DFT results

tetragonal MnTiO2F2 in I41md | r2SCAN+U | density 4.13 g/cm³ | energy above competing phases 28 meV/atom
trigonal Rb2SiTeO6 in P-31c | r2SCAN+rVV10 | volume 14.5 Å³ per atom
monoclinic Mn2MoF7 in C2 | r2SCAN+U | computed band gap 3.95 eV
tetragonal CaFe5O8 in I-4m2 | r2SCAN+U | energy of formation -1.86 eV per atom
orthorhombic Mg2Fe2O5 in Cmcm | r2SCAN+rVV10 | density 4.60 g/cm³ | energy above competing phases 85 meV/atom | cohesive energy 5.32 eV/atom
orthorhombic BaLaAlO4 in Cmcm | a learned potential, on a structure that the potential relaxed and DFT didn't | volume by a learned potential, on a structure that it relaxed and DFT didn't 13.41 Å³ per atom | formation energy by a learned potential, on a structure that it relaxed and DFT didn't -3.462 eV per atom | energy above rivals by a learned potential, on a structure that it relaxed and DFT didn't 78 meV per atom
trigonal BaCoTeO6 in P312, double counting: fixed, kelvin: 600 | PBEsol+DMFT at 600 K with a fixed double counting, paramagnetic | paramagnet's largest lasting local moment along one axis by DMFT 1.0 μB | largest instantaneous local moment along one axis by DMFT 1.55 μB
Y3Ga4 in Immm | DFT (PBE) | energy of formation -0.67 eV per atom